According to r2SCAN+U, AgUF6 (P42/mcm) (remark: the magnetic order is undecided) has a net spin moment of 0.00 Bohr magnetons per atom.